α-quartz SiO2 [P3221], interstitial B, net spin 0 μB at charge +1 and 1 μB at charge 0, in a metastable form at charge 0 by HSE (remark: one charge is never the lowest (negative U); such values missed their lab check) → relaxation energy in charge state +1, from the equilibrium geometry of charge state 0 1.76 eV, mean number of phonons emitted (Huang–Rhys factor) on relaxing in charge state +1 from the charge 0 geometry 67, ħω_eff, charge state q = +1, along the +1/0 configuration coordinate 22 meV, ħω_eff, charge state q = 0, along the +1/0 configuration coordinate 22 meV, emission FWHM at 0 K for hole capture in charge state 0 0.62 eV
monoclinic ZrO2, iridium dopant on a zirconium site, net spin 0 μB at charge -1 and 1 μB at charge -2 by HSE (remark: a lower electronic state was found; one charge is never the lowest (negative U); from an extrapolated curve; such values missed their lab check) → relaxation energy in charge state -2, from the equilibrium geometry of charge state -1 1.76 eV
AlN, technetium dopant on an aluminum site, net spin 0 μB at charge 0 and 1 μB at charge -1, in a metastable form at charge -1 by DD-r2SCAN (remark: a lower electronic state was found; such values missed their lab check) → relaxation energy in charge state 0, from the equilibrium geometry of charge state -1 0.85 eV, mean number of phonons emitted (Huang–Rhys factor) on relaxing in charge state 0 from the charge -1 geometry 10, ħω_eff, charge state q = 0, along the 0/-1 configuration coordinate 75 meV, relaxation energy in charge state -1, from the equilibrium geometry of charge state 0 0.82 eV, mean number of phonons emitted (Huang–Rhys factor) on relaxing in charge state -1 from the charge 0 geometry 11, ħω_eff, charge state q = -1, along the 0/-1 configuration coordinate 69 meV
Si, arsenic–arsenic defect pair (As_Si–As_Si), net spin 1 μB at charge +1 and 0 μB at charge 0 by DD-r2SCAN (remark: it has rearranged away from the named sites; the pair isn't bound at some charges; such values missed their lab check) → relaxation energy in charge state +1, from the equilibrium geometry of charge state 0 0.73 eV, relaxation energy in charge state 0, from the equilibrium geometry of charge state +1 0.08 eV
GaN, manganese–germanium defect pair (Mn_Ga–Ge_Ga), net spin 4 μB at charge +1 and 5 μB at charge 0 by DD-r2SCAN (remark: such values missed their lab check) → relaxation energy in charge state +1, from the equilibrium geometry of charge state 0 0.63 eV, mean number of phonons emitted (Huang–Rhys factor) on relaxing in charge state +1 from the charge 0 geometry 11, ħω_eff, charge state q = +1, along the +1/0 configuration coordinate 54 meV, relaxation energy in charge state 0, from the equilibrium geometry of charge state +1 0.73 eV, mean number of phonons emitted (Huang–Rhys factor) on relaxing in charge state 0 from the charge +1 geometry 13, ħω_eff, charge state q = 0, along the +1/0 configuration coordinate 53 meV
rutile TiO2, rhenium dopant on a titanium site, net spin 0 μB at charge +3 and 1 μB at charge +2 by HSE (remark: depends on the cell's size; such values missed their lab check) → relaxation energy in charge state +3, from the equilibrium geometry of charge state +2 1.01 eV, mean number of phonons emitted (Huang–Rhys factor) on relaxing in charge state +3 from the charge +2 geometry 19, ħω_eff, charge state q = +3, along the +3/+2 configuration coordinate 47 meV, relaxation energy in charge state +2, from the equilibrium geometry of charge state +3 0.97 eV, mean number of phonons emitted (Huang–Rhys factor) on relaxing in charge state +2 from the charge +3 geometry 19, ħω_eff, charge state q = +2, along the +3/+2 configuration coordinate 43 meV
β-Si3N4, hydrogen–vacancy defect pair (H_i–V_N), on the N site with 3 Si neighbours at a mean 1.74 Å, net spin 0 μB at charge 0 and 1 μB at charge -1, in a metastable form at charge 0 by DD-r2SCAN (remark: one charge is never the lowest (negative U); such values missed their lab check) → relaxation energy in charge state 0, from the equilibrium geometry of charge state -1 1.54 eV, relaxation energy in charge state -1, from the equilibrium geometry of charge state 0 1.46 eV
ceria (CeO2), oxygen vacancy, net spin 1 μB at charge +1 and 2 μB at charge 0 by HISS (remark: such values missed their lab check) → relaxation energy in charge state +1, from the equilibrium geometry of charge state 0 0.99 eV, mean number of phonons emitted (Huang–Rhys factor) on relaxing in charge state +1 from the charge 0 geometry 16, ħω_eff, charge state q = +1, along the +1/0 configuration coordinate 60 meV, relaxation energy in charge state 0, from the equilibrium geometry of charge state +1 0.97 eV, mean number of phonons emitted (Huang–Rhys factor) on relaxing in charge state 0 from the charge +1 geometry 17, ħω_eff, charge state q = 0, along the +1/0 configuration coordinate 55 meV
α-quartz GeO2 [P3_121], magnesium dopant on a germanium site, net spin 0 μB at charge 0 and 1 μB at charge -1, in a metastable form at charge -1 by r²SCAN (remark: it has rearranged away from the named sites; from an extrapolated curve; such values missed their lab check) → relaxation energy in charge state -1, from the equilibrium geometry of charge state 0 2.10 eV
beta-Ga2O3 [C2/m], vacancy–nitrogen defect pair (V_Ga–N_O), on the Ga site with 4 O neighbours at a mean 1.84 Å and the O site with 3 Ga neighbours at a mean 1.87 Å, net spin 1 μB at charge -1 and 0 μB at charge -2, in a metastable form at charge -2 by HISS (remark: one charge is never the lowest (negative U); such values missed their lab check) → relaxation energy in charge state -1, from the equilibrium geometry of charge state -2 1.98 eV, mean number of phonons emitted (Huang–Rhys factor) on relaxing in charge state -1 from the charge -2 geometry 71, ħω_eff, charge state q = -1, along the -1/-2 configuration coordinate 25 meV, relaxation energy in charge state -2, from the equilibrium geometry of charge state -1 1.70 eV, mean number of phonons emitted (Huang–Rhys factor) on relaxing in charge state -2 from the charge -1 geometry 51, ħω_eff, charge state q = -2, along the -1/-2 configuration coordinate 30 meV
ZnGaInO4 [P2/m], lithium–fluorine defect pair (Li_Zn–F_O), with its cations ordered, on the O site with 3 In + 1 Zn neighbours at a mean 2.12 Å, net spin 1 μB at charge +1 and 0 μB at charge 0, in a metastable form at charge +1 by HISS (remark: from an extrapolated curve; such values missed their lab check) → relaxation energy in charge state +1, from the equilibrium geometry of charge state 0 1.19 eV, mean number of phonons emitted (Huang–Rhys factor) on relaxing in charge state +1 from the charge 0 geometry 34
zinc-blende GaAs [F-43m], interstitial As, net spin 0 μB at charge +1 and 1 μB at charge 0, in a metastable form at charge +1 by DD-r2SCAN (remark: such values missed their lab check) → relaxation energy in charge state +1, from the equilibrium geometry of charge state 0 0.18 eV, mean number of phonons emitted (Huang–Rhys factor) on relaxing in charge state +1 from the charge 0 geometry 18, ħω_eff, charge state q = +1, along the +1/0 configuration coordinate 10 meV, relaxation energy in charge state 0, from the equilibrium geometry of charge state +1 0.17 eV, mean number of phonons emitted (Huang–Rhys factor) on relaxing in charge state 0 from the charge +1 geometry 16, ħω_eff, charge state q = 0, along the +1/0 configuration coordinate 10 meV
zinc-blende AlAs [F-43m], Ti on Al's site, net spin 1 μB at charge 0 and 2 μB at charge -1 by HISS (remark: such values missed their lab check) → relaxation energy in charge state 0, from the equilibrium geometry of charge state -1 0.17 eV, mean number of phonons emitted (Huang–Rhys factor) on relaxing in charge state 0 from the charge -1 geometry 6.1, ħω_eff, charge state q = 0, along the 0/-1 configuration coordinate 25 meV, relaxation energy in charge state -1, from the equilibrium geometry of charge state 0 0.16 eV, mean number of phonons emitted (Huang–Rhys factor) on relaxing in charge state -1 from the charge 0 geometry 6.0, ħω_eff, charge state q = -1, along the 0/-1 configuration coordinate 25 meV
4H-SiC, vacancy–magnesium defect pair (V_Si–Mg_Si), on the quasi-cubic site of Si and the quasi-cubic site of Si, net spin 1 μB at charge -1 and 2 μB at charge -2, in a metastable form at charge -2 by DD-r2SCAN (remark: the same atoms are lower as another defect; may be a broken-symmetry spin state; the spin is unsure; the pair isn't bound at some charges; such values missed their lab check) → relaxation energy in charge state -1, from the equilibrium geometry of charge state -2 0.50 eV, relaxation energy in charge state -2, from the equilibrium geometry of charge state -1 0.71 eV
α-Al2O3 [R-3c], interstitial Mo, net spin 2 μB at charge +4 and 3 μB at charge +3 by HISS (remark: the same atoms are lower as another defect; an unsure charge correction; such values missed their lab check) → relaxation energy in charge state +4, from the equilibrium geometry of charge state +3 1.20 eV, mean number of phonons emitted (Huang–Rhys factor) on relaxing in charge state +4 from the charge +3 geometry 13, ħω_eff, charge state q = +4, along the +4/+3 configuration coordinate 83 meV, relaxation energy in charge state +3, from the equilibrium geometry of charge state +4 1.24 eV, mean number of phonons emitted (Huang–Rhys factor) on relaxing in charge state +3 from the charge +4 geometry 14, ħω_eff, charge state q = +3, along the +4/+3 configuration coordinate 83 meV
monoclinic HfO2 [P2_1/c], titanium–magnesium defect pair (Ti_Hf–Mg_Hf), net spin 0 μB at charge -2 and 1 μB at charge -3 by DD-r2SCAN (remark: the pair isn't bound at some charges; such values missed their lab check) → relaxation energy in charge state -2, from the equilibrium geometry of charge state -3 1.09 eV, mean number of phonons emitted (Huang–Rhys factor) on relaxing in charge state -2 from the charge -3 geometry 19, ħω_eff, charge state q = -2, along the -2/-3 configuration coordinate 53 meV, relaxation energy in charge state -3, from the equilibrium geometry of charge state -2 1.12 eV, mean number of phonons emitted (Huang–Rhys factor) on relaxing in charge state -3 from the charge -2 geometry 20, ħω_eff, charge state q = -3, along the -2/-3 configuration coordinate 50 meV
ZnO, vacancy–nitrogen defect pair (V_Zn–N_O), net spin 1 μB at charge +2 and 2 μB at charge +1 by HSE (remark: one charge is never the lowest (negative U); the same atoms are lower as another defect; it has rearranged away from the named sites; from an extrapolated curve; such values missed their lab check) → relaxation energy in charge state +2, from the equilibrium geometry of charge state +1 2.11 eV, relaxation energy in charge state +1, from the equilibrium geometry of charge state +2 3.05 eV
bixbyite In2O3, hydrogen–nitrogen defect pair (H_i–N_O), net spin 0 μB at charge +2 and 1 μB at charge +1, in a metastable form at charge +2 by HISS (remark: one charge is never the lowest (negative U); a lower electronic state was found; from an extrapolated curve; such values missed their lab check) → relaxation energy in charge state +1, from the equilibrium geometry of charge state +2 4.28 eV
hexagonal La2O3 [P-3m1], germanium dopant on a lanthanum site, net spin 0 μB at charge +1 and 1 μB at charge 0 by HISS (remark: one charge is never the lowest (negative U); from an extrapolated curve; such values missed their lab check) → relaxation energy in charge state 0, from the equilibrium geometry of charge state +1 2.02 eV, mean number of phonons emitted (Huang–Rhys factor) on relaxing in charge state 0 from the charge +1 geometry 58
cubic Y2O3 [Ia-3], nitrogen dopant on an oxygen site, net spin 2 μB at charge +3 and 1 μB at charge +2 by HSE (remark: it has rearranged away from the named sites; one charge is never the lowest (negative U); such values missed their lab check) → relaxation energy in charge state +3, from the equilibrium geometry of charge state +2 1.30 eV, mean number of phonons emitted (Huang–Rhys factor) on relaxing in charge state +3 from the charge +2 geometry 30, ħω_eff, charge state q = +3, along the +3/+2 configuration coordinate 38 meV, relaxation energy in charge state +2, from the equilibrium geometry of charge state +3 1.32 eV, mean number of phonons emitted (Huang–Rhys factor) on relaxing in charge state +2 from the charge +3 geometry 32, ħω_eff, charge state q = +2, along the +3/+2 configuration coordinate 37 meV
ZrHfO4 [Pc], iron dopant on a hafnium site, net spin 6 μB at charge 0 and 5 μB at charge -1 by HISS (remark: the same atoms are lower as another defect; the spin is unsure; such values missed their lab check) → relaxation energy in charge state 0, from the equilibrium geometry of charge state -1 1.41 eV, mean number of phonons emitted (Huang–Rhys factor) on relaxing in charge state 0 from the charge -1 geometry 40, ħω_eff, charge state q = 0, along the 0/-1 configuration coordinate 31 meV, relaxation energy in charge state -1, from the equilibrium geometry of charge state 0 1.47 eV, mean number of phonons emitted (Huang–Rhys factor) on relaxing in charge state -1 from the charge 0 geometry 40, ħω_eff, charge state q = -1, along the 0/-1 configuration coordinate 33 meV
rutile SnO2 [P4_2/mnm], aluminum dopant on a tin site, net spin 1 μB at charge 0 and 0 μB at charge -1 by HISS (remark: such values missed their lab check) → relaxation energy in charge state 0, from the equilibrium geometry of charge state -1 1.38 eV, mean number of phonons emitted (Huang–Rhys factor) on relaxing in charge state 0 from the charge -1 geometry 38, ħω_eff, charge state q = 0, along the 0/-1 configuration coordinate 32 meV, relaxation energy in charge state -1, from the equilibrium geometry of charge state 0 1.47 eV, mean number of phonons emitted (Huang–Rhys factor) on relaxing in charge state -1 from the charge 0 geometry 38, ħω_eff, charge state q = -1, along the 0/-1 configuration coordinate 35 meV
wurtzite CdSe [P6_3mc], tungsten dopant on a cadmium site by HSE (remark: unreliable, as a larger cell changes the relaxation energy greatly) → relaxation energy for hole capture in charge state +1 0.39 eV
C [Fd-3m], cadmium substitutional, net spin 1 μB at charge -1 and 0 μB at charge -2 by r²SCAN (remark: such values missed their lab check) → relaxation energy in charge state -1, from the equilibrium geometry of charge state -2 0.07 eV, mean number of phonons emitted (Huang–Rhys factor) on relaxing in charge state -1 from the charge -2 geometry 1.3, ħω_eff, charge state q = -1, along the -1/-2 configuration coordinate 51 meV, relaxation energy in charge state -2, from the equilibrium geometry of charge state -1 0.10 eV, mean number of phonons emitted (Huang–Rhys factor) on relaxing in charge state -2 from the charge -1 geometry 1.9, ħω_eff, charge state q = -2, along the -1/-2 configuration coordinate 52 meV
InP, niobium dopant on an indium site, net spin 1 μB at charge +1 and 2 μB at charge 0 by HISS (remark: such values missed their lab check) → relaxation energy in charge state +1, from the equilibrium geometry of charge state 0 0.17 eV, mean number of phonons emitted (Huang–Rhys factor) on relaxing in charge state +1 from the charge 0 geometry 6.9, ħω_eff, charge state q = +1, along the +1/0 configuration coordinate 24 meV, relaxation energy in charge state 0, from the equilibrium geometry of charge state +1 0.17 eV, mean number of phonons emitted (Huang–Rhys factor) on relaxing in charge state 0 from the charge +1 geometry 6.7, ħω_eff, charge state q = 0, along the +1/0 configuration coordinate 24 meV
ZnTe, tin dopant on a zinc site, net spin 1 μB at charge +1 and 0 μB at charge 0 by HSE (remark: such values missed their lab check) → relaxation energy in charge state +1, from the equilibrium geometry of charge state 0 0.26 eV, mean number of phonons emitted (Huang–Rhys factor) on relaxing in charge state +1 from the charge 0 geometry 20, ħω_eff, charge state q = +1, along the +1/0 configuration coordinate 12 meV, relaxation energy in charge state 0, from the equilibrium geometry of charge state +1 0.28 eV, mean number of phonons emitted (Huang–Rhys factor) on relaxing in charge state 0 from the charge +1 geometry 21, ħω_eff, charge state q = 0, along the +1/0 configuration coordinate 12 meV
MgO, nitrogen dopant on an oxygen site, net spin 1 μB at charge +2 and 2 μB at charge +1 by r²SCAN (remark: one charge is never the lowest (negative U); a lower electronic state was found; one charge would lose its carrier to a band; such values missed their lab check) → relaxation energy in charge state +1, from the equilibrium geometry of charge state +2 5.58 eV
sinoite (Si2N2O), bismuth dopant on a silicon site, net spin 0 μB at charge +1 and 1 μB at charge 0 by r²SCAN (remark: such values missed their lab check) → relaxation energy in charge state +1, from the equilibrium geometry of charge state 0 0.95 eV, mean number of phonons emitted (Huang–Rhys factor) on relaxing in charge state +1 from the charge 0 geometry 35, ħω_eff, charge state q = +1, along the +1/0 configuration coordinate 22 meV, relaxation energy in charge state 0, from the equilibrium geometry of charge state +1 1.06 eV, mean number of phonons emitted (Huang–Rhys factor) on relaxing in charge state 0 from the charge +1 geometry 36, ħω_eff, charge state q = 0, along the +1/0 configuration coordinate 24 meV
cubic Sc2O3, scandium vacancy, on the Sc site with 6 O neighbours at a mean 2.12 Å, net spin 0 μB at charge -1 and 1 μB at charge -2, in a metastable form at charge -2 by r²SCAN (remark: one charge is never the lowest (negative U); from an extrapolated curve; such values missed their lab check) → relaxation energy in charge state -1, from the equilibrium geometry of charge state -2 1.22 eV
zinc-blende CdTe [F-43m], Ge on Cd's site, net spin 0 μB at charge +2 and 1 μB at charge +1 by DD-r2SCAN (remark: such values missed their lab check) → relaxation energy in charge state +2, from the equilibrium geometry of charge state +1 0.37 eV, mean number of phonons emitted (Huang–Rhys factor) on relaxing in charge state +2 from the charge +1 geometry 26, ħω_eff, charge state q = +2, along the +2/+1 configuration coordinate 14 meV, relaxation energy in charge state +1, from the equilibrium geometry of charge state +2 0.41 eV, mean number of phonons emitted (Huang–Rhys factor) on relaxing in charge state +1 from the charge +2 geometry 30, ħω_eff, charge state q = +1, along the +2/+1 configuration coordinate 13 meV
GaSb, gallium vacancy, net spin 1 μB at charge -2 and 0 μB at charge -3 by HISS (remark: such values missed their lab check) → relaxation energy in charge state -2, from the equilibrium geometry of charge state -3 0.11 eV, mean number of phonons emitted (Huang–Rhys factor) on relaxing in charge state -2 from the charge -3 geometry 11, ħω_eff, charge state q = -2, along the -2/-3 configuration coordinate 9 meV, relaxation energy in charge state -3, from the equilibrium geometry of charge state -2 0.16 eV, mean number of phonons emitted (Huang–Rhys factor) on relaxing in charge state -3 from the charge -2 geometry 15, ħω_eff, charge state q = -3, along the -2/-3 configuration coordinate 11 meV
cubic CaF2, lanthanum dopant on a calcium site, net spin 1 μB at charge 0 and 0 μB at charge -1, in a metastable form at charge -1 by r²SCAN (remark: one charge would lose its carrier to a band; from an extrapolated curve; such values missed their lab check) → relaxation energy in charge state -1, from the equilibrium geometry of charge state 0 0.96 eV, mean number of phonons emitted (Huang–Rhys factor) on relaxing in charge state -1 from the charge 0 geometry 21